DFT results

[r2SCAN] Ag2GeTe3 in Cmc21: frequency of the lowest Γ-point optical mode (negative values denote imaginary frequencies) = 21.73 cm⁻¹, direction-averaged lattice contribution to the thermal conductivity at 300 K = 0.778 W m-1 K-1, average lattice thermal conductivity of the isotopically pure crystal at 300 K = 0.781 W m-1 K-1
[PBEsol] BaLa₂Se₃ in P3̄m1: frequency of the lowest Γ-point optical mode (negative values denote imaginary frequencies) = 75.79 cm⁻¹